Calculated properties

Within HSE06, P on Si's site next to Si on Hf's site in HfSiO4 (I41/amd) (charge 0, spin 1/2, about C1 symmetry, nucleus: O with 1 Si at 1.62 Å and 1 Hf at 2.18 Å, 2.3 Å from the atom with the most spin) is found to have a ¹⁷O principal hyperfine coupling constant (smallest in magnitude) of -104 MHz, a ¹⁷O HFC principal value Aii (second largest in magnitude) of -104 MHz, a ¹⁷O principal hyperfine coupling constant (largest in magnitude) of -132 MHz and a core-polarization contribution to the ¹⁷O isotropic hyperfine coupling constant of 5.75 MHz.